DFT results

At the PBE0-D3(BJ)//ωB97X-D3(BJ) level, electron-impact ion-pair formation of Au⁺ and F⁻ from gas-phase AuF (remark: not checked against measurements) shows a thermochemical reaction threshold ΔE(0 K) of 8.95 eV.
According to CCSD(T)//ωB97X-D3(BJ), the gas-phase dissociative ionization e⁻ + SbH2(NHMe) → SbH2 + NHMe⁺ (rearranged) + 2 e⁻ (remark: not checked against measurements) has a thermochemical reaction threshold ΔE(0 K) of 8.28 eV.
According to CCSD(T)//ωB97X-D3(BJ), the gas-phase dissociative electron attachment e⁻ + InMe(OEt) → InMe⁻ + OEt (remark: not checked against measurements; a structure keeps a stray imaginary mode) has a thermochemical reaction threshold ΔE(0 K) of 1.71 eV.
At the ωB97M-V//ωB97X-D3(BJ) level, the gas-phase dissociative ionization e⁻ + CF3OO → CF3O + O⁺ + 2 e⁻ (parent molecule: trifluoromethylperoxyl radical) (remark: not checked against measurements; unsure, as CCSD(T) disagrees) shows a thermochemical reaction threshold ΔE(0 K) of 16.43 eV.
According to PBE0-D3(BJ)//ωB97X-D3(BJ), the gas-phase dissociative ionization e⁻ + Zr(NMe2)4 → Zr(NMe2)3⁺ + NMe2 + 2 e⁻ (remark: not checked against measurements) has a thermochemical reaction threshold ΔE(0 K) of 8.78 eV.
According to r2SCAN-D4//ωB97X-D3(BJ), the gas-phase dissociative electron attachment e⁻ + CF3CH=CF2 → CF3CHCF⁻ + F (parent molecule: 1,1,3,3,3-pentafluoropropene) (remark: not checked against measurements) has a thermochemical reaction threshold ΔE(0 K) of 3.23 eV.
According to ωB97M-V//ωB97X-D3(BJ), the gas-phase dissociative ionization e⁻ + Ir(allyl)(CO) → Ir(CO)⁺ + allyl + 2 e⁻ (remark: not checked against measurements; unsure, as CCSD(T) disagrees) has a thermochemical reaction threshold ΔE(0 K) of 11.29 eV.
According to r2SCAN-D4//ωB97X-D3(BJ), the gas-phase ion-pair formation e⁻ + SnCl3(NHtBu) → SnCl2(NHtBu)⁺ + Cl⁻ + e⁻ (remark: not checked against measurements) has a thermochemical reaction threshold ΔE(0 K) of 7.65 eV.
According to B2GP-PLYP-D3(BJ)//ωB97X-D3(BJ), the gas-phase ion-pair formation e⁻ + GeH3(OiPr) → GeH2(OiPr)⁺ + H⁻ + e⁻ (remark: not checked against measurements) has a thermochemical reaction threshold ΔE(0 K) of 9.93 eV.
According to ωB97M-V//ωB97X-D3(BJ), the gas-phase dissociative electron attachment e⁻ + AlMe2(OAc) → AlMe(OAc) + CH3⁻ (remark: not checked against measurements) has a thermochemical reaction threshold ΔE(0 K) of 3.77 eV.
According to CCSD(T)//ωB97X-D3(BJ), the dissociative (e,2e) ionization of gas-phase IrCl(NH$_2$) to NH$_2$⁺ and neutral IrCl (remark: not checked against measurements; a ground state's spin is unsure; spin-contaminated) has a thermochemical reaction threshold ΔE(0 K) of 14.68 eV.
At the B2GP-PLYP-D3(BJ)//ωB97X-D3(BJ) level, the gas-phase ion-pair formation e⁻ + MoOCl(OiPr) → MoO(OiPr)⁺ + Cl⁻ + e⁻ (remark: not checked against measurements) shows a thermochemical reaction threshold ΔE(0 K) of 8.26 eV.
At the r2SCAN-D4//ωB97X-D3(BJ) level, the reaction TiCl$_4$(CO)(g) + e⁻ → TiCl$_4$⁺(g) + CO(g) + 2e⁻ (remark: not checked against measurements) shows a thermochemical reaction threshold ΔE(0 K) of 11.14 eV.
At the B2GP-PLYP-D3(BJ)//ωB97X-D3(BJ) level, the reaction SiClBr$_2$I(g) + e⁻ → SiClBr$_2$⁺(g) + I⁻(g) + e⁻ (remark: not checked against measurements) shows a thermochemical reaction threshold ΔE(0 K) of 7.72 eV.
At the PBE0-D3(BJ)//ωB97X-D3(BJ) level, the gas-phase electron-impact dissociative ionization Ag(N$_2$) + e⁻ → Ag⁺ + N$_2$ + 2e⁻ (remark: not checked against measurements) shows a thermochemical reaction threshold ΔE(0 K) of 7.65 eV.
At the B2GP-PLYP-D3(BJ)//ωB97X-D3(BJ) level, the gas-phase dissociative ionization e⁻ + AcOnBu → nBu + OAc⁺ (rearranged) + 2 e⁻ (parent molecule: butyl acetate) (remark: this method's mean absolute error is over its lab check's limit) shows a thermochemical reaction threshold ΔE(0 K) of 11.33 eV.
According to ωB97M-V//ωB97X-D3(BJ), the gas-phase dissociative electron attachment e⁻ + PO2F → PO2⁻ + F (remark: not checked against measurements) has a thermochemical reaction threshold ΔE(0 K) of 1.72 eV.
At the B2GP-PLYP-D3(BJ)//ωB97X-D3(BJ) level, the gas-phase ion-pair formation e⁻ + SbH2Ph → SbH2⁻ + Ph⁺ + e⁻ (remark: not checked against measurements) shows a thermochemical reaction threshold ΔE(0 K) of 9.78 eV.
According to PBE0-D3(BJ)//ωB97X-D3(BJ), the gas-phase dissociative ionization e⁻ + Al(iPr) → Al + iPr⁺ + 2 e⁻ (remark: not checked against measurements) has a thermochemical reaction threshold ΔE(0 K) of 9.79 eV.
According to CCSD(T)//ωB97X-D3(BJ), the gas-phase dissociative electron attachment e⁻ + InFI2 → InI2 + F⁻ (remark: not checked against measurements) has a thermochemical reaction threshold ΔE(0 K) of 1.16 eV.
At the r2SCAN-D4//ωB97X-D3(BJ) level, the gas-phase ion-pair formation e⁻ + GeH2Et → GeH2⁻ + C2H5⁺ + e⁻ (remark: not checked against measurements) shows a thermochemical reaction threshold ΔE(0 K) of 9.00 eV.
At the B2GP-PLYP-D3(BJ)//ωB97X-D3(BJ) level, the gas-phase DEA reaction PbOF$_2$ + e⁻ → PbF$_2$⁻ + O (remark: not checked against measurements) shows a thermochemical reaction threshold ΔE(0 K) of -0.85 eV.
At the PBE0-D3(BJ)//ωB97X-D3(BJ) level, the gas-phase dissociative electron attachment e⁻ + AlH3(SMe2) → AlH2(SMe2) + H⁻ (remark: not checked against measurements) shows a thermochemical reaction threshold ΔE(0 K) of 2.86 eV.
According to ωB97M-V//ωB97X-D3(BJ), the gas-phase ion-pair formation e⁻ + As(tBu)Cl2 → As(tBu)Cl⁺ + Cl⁻ + e⁻ (remark: not checked against measurements) has a thermochemical reaction threshold ΔE(0 K) of 7.57 eV.